DFT results

r²SCAN molecular dynamics predicts that the N primary knock-on atom (PKA) in boron nitride (BN) (hexagonal BN structure, bonded to 3 B, 192-atom cell at 0 K, at r2SCAN+rVV10's lattice, kicked about 3° off [-1010], 3° from pointing at a bonded neighbour, on a line that passes 0.1 Å from the B atom 1.4 Å ahead, one trajectory after a recoil of 88.7 eV) has a kinetic energy of the struck atom (at 25.74 fs) of 3.99 eV, a kinetic energy of the struck atom (at 38.83 fs) of 0.68 eV, a kinetic energy of the struck atom (at 58.23 fs) of 0.67 eV, a kinetic energy of the struck atom (at 86.62 fs) of 1.04 eV, a kinetic energy of the struck atom (at 129.82 fs) of 0.32 eV and a kinetic energy of the struck atom (at 194.93 fs) of 0.34 eV.